1. CaHfZnSb3 (P21/m): r²SCAN+rVV10 first-neighbor distance r(Zn–Sb) 2.66 angstrom, first-neighbor distance r(Hf–Sb) 2.87 angstrom, first-neighbor distance r(Ca–Sb) 3.22 angstrom
2. Ce2EuSi2S8 (Cc): r²SCAN first-neighbor distance r(Si–S) 2.10 angstrom, first-neighbor distance r(Ce–S) 2.83 angstrom, first-neighbor distance r(Eu–S) 2.90 angstrom
3. CuC5NH5Cl3 (P-1): r²SCAN+rVV10 first-neighbor distance r(N–H) 1.03 angstrom, first-neighbor distance r(H–C) 1.08 angstrom, NN C–C separation 1.38 angstrom, first-neighbor distance r(Cu–Cl) 2.24 angstrom
4. B2 nickel monosilicide (Pm-3m): r²SCAN first-neighbor distance r(Ni–Si) 2.42 angstrom
5. Tl3TeCl (C2/m): r²SCAN+rVV10 first-neighbor distance r(Tl–Cl) 3.03 angstrom, first-neighbor distance r(Tl–Te) 3.13 angstrom
6. RbKBeH4 (Cmcm): r²SCAN first-neighbor distance r(Be–H) 1.44 angstrom, first-neighbor distance r(K–H) 2.72 angstrom, first-neighbor distance r(Rb–H) 2.73 angstrom
7. Cu3Ga2 (C2/m): r²SCAN first-neighbor distance r(Cu–Ga) 2.53 angstrom
8. ScIrSn (P63/mmc): r²SCAN first-neighbor distance r(Ir–Sn) 2.65 angstrom, NN Sc–Sc separation 3.04 angstrom
9. ScNb2Ga4 (I4/mmm): r²SCAN NN Ga–Ga separation 2.62 angstrom, first-neighbor distance r(Nb–Ga) 2.76 angstrom, first-neighbor distance r(Sc–Ga) 2.82 angstrom
10. KMn2O(HPO4)(PO4) (P21/m): r²SCAN+U first-neighbor distance r(H–O) 0.97 angstrom, first-neighbor distance r(P–O) 1.52 angstrom, first-neighbor distance r(Mn–O) 1.91 angstrom, first-neighbor distance r(K–O) 2.64 angstrom
11. CaPtGeO6 (P-31c): r²SCAN first-neighbor distance r(Ge–O) 1.89 angstrom, first-neighbor distance r(Pt–O) 1.95 angstrom, first-neighbor distance r(Ca–O) 2.36 angstrom
12. Rb4HgBr7 (C2/m): r²SCAN+rVV10 first-neighbor distance r(Hg–Br) 2.51 angstrom, NN Br–Br separation 2.93 angstrom, first-neighbor distance r(Rb–Br) 3.27 angstrom